First-principles data

With r²SCAN, we obtain for the neutral V_Au defect in cubic Mg3AuN (Pm-3m, No. 221) (40-atom supercell) an electronic density of states near the Fermi level (within about 0.4 eV) of 0.299 states/eV per atom.
With r²SCAN, we obtain for triclinic LaPd8In2 (P-1, No. 2) an electronic density of states near the Fermi level (within about 0.4 eV) of 0.389 states/eV per atom.
Calculations on a neutral Al vacancy in BaMgZn2Al2 (P-3m1) (24-atom cell) with r²SCAN+D3(BJ)+SOC yield an electronic density of states near the Fermi level (within about 0.4 eV) of 0.435 states/eV per atom.
With r²SCAN, we obtain for tetragonal NiPdAuZn3 (I4/mmm, No. 139) an electronic density of states near the Fermi level (within about 0.4 eV) of 0.317 states/eV per atom, a Hill-averaged shear modulus G_H of 47.90 GPa, a polycrystalline Young's modulus (Hill) of 130.2 GPa, a ν_H of 0.359, a polycrystalline longitudinal sound velocity of 4.398 km/s and an isotropic aggregate V_S of 2.061 km/s.
With r²SCAN, we obtain for the Ga_In defect in hexagonal Ag5In (P-62m, No. 189) (1 out of 6) an electronic density of states near the Fermi level (within about 0.4 eV) of 0.268 states/eV per atom.
With r²SCAN, we obtain for a neutral O interstitial in InAl5N5P (P3m1) (48-atom cell) an electronic density of states near the Fermi level (within about 0.4 eV) of 0.041 states/eV per atom.
With HISS, we obtain for trigonal Ca3Mg3Pd5AuGa6 (P31m, No. 157) (intermediate pair) an electronic density of states near the Fermi level (within about 0.4 eV) of 0.324 states/eV per atom.
Calculations on the neutral V_Zr defect (13-fold site) in tetragonal MgZr2Pt (P4mm, No. 99) (32-atom supercell) with GGA-PBEsol yield an electronic density of states near the Fermi level (within about 0.4 eV) of 0.642 states/eV per atom.
With r²SCAN, we obtain for CaPd2Au10 (P-1) an electronic density of states near the Fermi level (within about 0.4 eV) of 0.320 states/eV per atom.
With r²SCAN, we obtain for rhombohedral Nb8RuIr3Co12 (R-3m, No. 166) an electronic density of states near the Fermi level (within about 0.4 eV) of 1.402 states/eV per atom.
With GGA-PBEsol, we obtain for Si substituting for Bi (site 2 of 2) in LiIrBi2O6 (R3) (1 in 6) an electronic density of states near the Fermi level (within about 0.4 eV) of 0.445 states/eV per atom.
Calculations on monoclinic Hf2V2C3 (C2/m, No. 12) with GGA-PBEsol yield an electronic density of states near the Fermi level (within about 0.4 eV) of 0.409 states/eV per atom.
With HSE06, we obtain for NbAu2 (P6/mmm) an electronic density of states near the Fermi level (within about 0.4 eV) of 0.262 states/eV per atom.
With HSE06, we obtain for the Au_Pd defect (next to 3 Ge and 9 Pd) in trigonal Pd25Ge9 (P-3, No. 147) (1 out of 25) an electronic density of states near the Fermi level (within about 0.4 eV) of 0.325 states/eV per atom.
Calculations on W3TaMo2Al2 (Pmm2) with GGA-PBEsol yield an electronic density of states near the Fermi level (within about 0.4 eV) of 0.363 states/eV per atom, a Hill-averaged shear modulus G_H of 136.3 GPa, a polycrystalline Young's modulus (Hill) of 345.0 GPa, a frequency of the highest optical mode at Γ in the computed cell of 354.1 cm⁻¹, an excess enthalpy over a mechanical mixture of Pmm2 W3Mo3Al2 and Pmm2 W3Ta3Al2 of -19.78 meV per atom and a ν_H of 0.266.
With HSE06, we obtain for orthorhombic Ti4MoRh11 (Amm2, No. 38) (small pair separation) an electronic density of states near the Fermi level (within about 0.4 eV) of 0.546 states/eV per atom.
Calculations on the neutral V_N defect in trigonal Sc3N2 (P-3m1, No. 164) (35-atom supercell) with v2-sregTM yield an electronic density of states near the Fermi level (within about 0.4 eV) of 0.472 states/eV per atom.
With HSE06, we obtain for tetragonal ordered Ta0.2Nb0.8 (I4/m, No. 87) an electronic density of states near the Fermi level (within about 0.4 eV) of 1.156 states/eV per atom.
With r²SCAN, we obtain for Co3Al4 (C2/m) an electronic density of states near the Fermi level (within about 0.4 eV) of 0.666 states/eV per atom.
With rev-vdW-DF2, we obtain for trigonal TaPt4Se7Te3 (P3m1, No. 156) an electronic density of states near the Fermi level (within about 0.4 eV) of 0.391 states/eV per atom.
With GGA-PBEsol, we obtain for tetragonal HfNb4N5 (I4/m, No. 87) an electronic density of states near the Fermi level (within about 0.4 eV) of 0.312 states/eV per atom.
With r²SCAN+D3(BJ), we obtain for the neutral V_Nb defect in 2H-NbTe2 (24-atom supercell) an electronic density of states near the Fermi level (within about 0.4 eV) of 0.583 states/eV per atom.
With GGA-PBEsol, we obtain for the Zr_Nb defect in trigonal NbWCo4 (P-3m1, No. 164) (1 out of 6) an electronic density of states near the Fermi level (within about 0.4 eV) of 1.494 states/eV per atom.
With HSE06, we obtain for the Sc_Ca defect in orthorhombic Ca2Pd2Si (Fdd2, No. 43) (1 out of 12) an electronic density of states near the Fermi level (within about 0.4 eV) of 0.352 states/eV per atom.